Compound & Case & Theory & Remark & Result \\
\hline
oxygen vacancy in TiN(001)/m-HfO2(010)/TiN(001) stack with oxygen content raised by 3.7 atoms per nm² & 2.0 Å from the electrode's outer plane at interface 2, at a site bonded to 2 Hf + 1 Ti, 9.4×10¹³ per cm² & HSE06 & one site in one model; the defect moves or rebonds away from this site; includes another atom's leaving its site & Bader charge transfer from defect to electrode, in electrons gained by the electrode 1.14 \\
substitutional La_Si in the a-SiO2-based stack between Ru(0001) electrodes, O excess 1.1 nm⁻² & 2.8 Å from the electrode's outer plane at interface 1, at a site bonded to 4 O, 10.5×10¹³ per cm² & r2SCAN & one site in one model; includes another atom's leaving its site & Bader charge transfer from defect to electrode, in electrons gained by the electrode -0.28; shortest bond distance from the La atom, to a neighboring O 2.19 Å; Q_Bader(La) 2.12 e \\
F substituting for O in an orthorhombic Hf0.5Zr0.5O2 stack between TiN(111) electrodes with 5.6 nm⁻² excess O & 1.3 Å from the electrode's outer plane at interface 2, at a site bonded to 3 Ti + 1 Zr, 6.3×10¹³ per cm² & r2SCAN & one site in one model & Bader charge transfer from defect to electrode, in electrons gained by the electrode 0.46; shortest bond distance from the F atom, to a neighboring Zr 2.24 Å; Q_Bader(F) -0.86 e \\
interstitial H in a stack of amorphous HfO2 between W(110) electrodes with 6.2 more O per nm² & 1.2 Å from the electrode's outer plane at interface 1, 8.8×10¹³ per cm² & PBEsol & one site in one model & Bader charge transfer from defect to electrode, in electrons gained by the electrode -0.28; Q_Bader(H) -0.37 e \\